First-principles data

According to detailed balance with unit sticking on RPBE//rev-vdW-DF2, AlCl2I adsorbed on Al/Ni-terminated NiAl(110) (remark: the same calculation in rev-vdW-DF2 missed its lab check on binding energies; a pose with a barely broken bond is lower; some starts fell apart, so it may be short-lived) has a log10 k_des (s⁻¹) at 200 °C of 9.3, a log10 k_des (s⁻¹) at 300 °C of 10.6 and a log10 k_des (s⁻¹) at 400 °C of 11.4.